{"compound": "Dy3InN", "space_group": "Pm-3m, cubic", "method": "a learned potential, quasi-harmonic to first order, on a structure that the potential relaxed and DFT didn't", "mean linear thermal expansion at 300 K by a learned potential [10⁻⁶/K]": 8.3, "mean linear thermal expansion from 300 to 1000 K by a learned potential [10⁻⁶/K]": 8.9, "mean Grüneisen parameter at 300 K by a learned potential": 1.35, "thermal pressure coefficient at 300 K by a learned potential [MPa/K]": 2.39, "thermal expansion along a at 300 K by a learned potential [10⁻⁶/K]": 8.3, "thermal expansion along b at 300 K by a learned potential [10⁻⁶/K]": 8.3}
{"compound": "KCdI3", "space_group": "Cmcm, orthorhombic", "method": "vdW-DF3-opt2", "density [g/cm³]": 4.88, "energy above competing phases [meV/atom]": 15}